Simulation summary

[r²SCAN] an O vacancy with added Cl near the interface of amorphous HfO2 on amorphous SiO2, 2.7 Å into the amorphous HfO2 from interface 1 (remark: one site in one model; shallow levels aren't counted): stable charge with the Fermi level at the VBM of amorphous HfO2 = 3 e, stable charge with the Fermi level at the CBM of amorphous HfO2 = -3 e